We ran r2SCAN-D4//ωB97X-D3(BJ) on the gas-phase dissociation TaBr4 → TaBr3 + Br (remark: not checked against measurements; a ground state's spin is unsure) and found that its bond cleavage energy at 0 K is 3.92 eV. When the dissociation of gaseous BrCl into Br and Cl atoms is calculated with CCSD(T)//ωB97X-D3(BJ) (remark: not checked against measurements), the bond cleavage energy at 0 K is 2.12 eV. When the gas-phase dissociation GaH2(OMe) → GaH2 + OCH3 is calculated with B2GP-PLYP-D3(BJ)//ωB97X-D3(BJ) (remark: not checked against measurements), the bond cleavage energy at 0 K is 4.08 eV. When the gas-phase dissociation Ni(allyl) → Ni + allyl is calculated with PBE0-D3(BJ)//ωB97X-D3(BJ) (remark: not checked against measurements), the bond cleavage energy at 0 K is 1.84 eV. We ran B2GP-PLYP-D3(BJ)//ωB97X-D3(BJ) on the gas-phase dissociation In(tBu)3 → In(tBu)2 + tBu (remark: not checked against measurements) and found that its bond cleavage energy at 0 K is 2.09 eV. When the gas-phase dissociation BF3 → BF2 + F is calculated with r2SCAN-D4//ωB97X-D3(BJ) (remark: not checked against measurements), the bond cleavage energy at 0 K is 7.13 eV. We ran B2GP-PLYP-D3(BJ)//ωB97X-D3(BJ) on the gas-phase dissociation InMe2(NH3) → InMe2 + NH3 (remark: not checked against measurements) and found that its bond cleavage energy at 0 K is 0.48 eV. When the gas-phase bond fission of SbCl₂ yielding SbCl + Cl is calculated with PBE0-D3(BJ)//ωB97X-D3(BJ) (remark: not checked against measurements), the bond cleavage energy at 0 K is 3.24 eV. When the gas-phase dissociation MeSO3H → CH2SO2OH + H (parent molecule: methanesulfonic acid) is calculated with B2GP-PLYP-D3(BJ)//ωB97X-D3(BJ) (remark: not checked against measurements), the bond cleavage energy at 0 K is 4.37 eV. We ran r2SCAN-D4//ωB97X-D3(BJ) on the gas-phase dissociation Sb(vinyl)Cl2 → Sb(vinyl)Cl + Cl (remark: not checked against measurements) and found that its bond cleavage energy at 0 K is 3.32 eV. We ran ωB97M-V//ωB97X-D3(BJ) on the gas-phase dissociation Mo(CO)(PMe3) → Mo(PMe3) + CO (remark: not checked against measurements; far from the other functionals; a ground state's spin is unsure) and found that its bond cleavage energy at 0 K is 1.40 eV. When the gas-phase dissociation EtCpH → C6H7 (SMILES [CH2]C1=CC=CC1) + CH3 (parent molecule: 1-ethylcyclopentadiene) is calculated with ωB97M-V//ωB97X-D3(BJ) (remark: not checked against measurements), the bond cleavage energy at 0 K is 2.96 eV.